Simulation summary

crystal & system & theory & remark & result \\
\hline
InGaZnO₄ (amorphous, low density, 5.53 g/cm³) & In atom (with a share of the trapped electrons; neighbours O at 2.16, 2.23, 2.28 and 2.42 Å; nearest metal In at 2.86 Å; 3.99 Å from the defect) at interstitial H (charge -1; as a hydroxyl; nearest metals Zn at 2.5 Å, Zn at 2.5 Å, In at 2.6 Å, Ga at 2.7 Å and Ga at 2.9 Å) & HSE06 on r2SCAN geometries & such values missed their lab check, which had only other elements; a learned potential made the glass; metals trap two of the electrons, and in HSE06 such forms are almost never as stable as charge +1; the sign means little, as η is near 1 & QCC C_Q for In-115 243 MHz; EFG asymmetry parameter η 0.94 \\
H-covered Si(001)-2×1, strained by −3.0% in its plane & neutral Sn atom on Si's site, 2.22 nm² cell & r2SCAN+rVV10 & its k-points omit Γ, so the gap may be too wide & highest occupied level of the slab (with Sn in the sixth atomic layer, relative to vacuum) -4.86 eV; lowest unoccupied level of the slab (with Sn in the sixth atomic layer, relative to vacuum) -3.75 eV; highest occupied level of the slab (with Sn in the ninth atomic layer, relative to vacuum) -4.85 eV; lowest unoccupied level of the slab (with Sn in the ninth atomic layer, relative to vacuum) -3.75 eV \\